First-principles data

Formula & Symmetry & Case & Functional & Remark & Result \\
\hline
Cu$_4$ZnAl & C2/m & -1.5% biaxial strain parallel to (100) & r2SCAN meta-GGA & doubtful: it relaxed to a cell whose proportions differ from the given one's by over 8%; without LO-TO splitting & highest zone-center phonon 327 cm⁻¹ \\
CaZn$_5$Te$_6$ & P$\bar{3}$1m & - & r2SCAN+SOC & - & computed band gap 0.00 eV \\